Formula  Space group  Method  Remark  Result
Pd8Cu2Sn  C2/m  r2SCAN meta-GGA  -  interband ε2 (3 eV) 11; interband ε2 (5 eV) 5.5
CaAs3  P-1  r2SCAN meta-GGA  metallic, and in good metals electrons carry most of the heat  bulk over shear modulus 1.63; longitudinal sound speed 4.21 km/s; transverse sound speed 2.45 km/s; mean sound speed 2.71 km/s; Debye temperature 282 K; minimum lattice thermal conductivity 0.62 W/(m K)
Sr2MgWO6  C2/m  r2SCAN meta-GGA  -  density 6.43 g/cm³
Zr2TaRu5B2  P4/mbm  r2SCAN meta-GGA  -  resistivity times mean free path along worst axis 27.6 ×10⁻¹⁶ Ω m²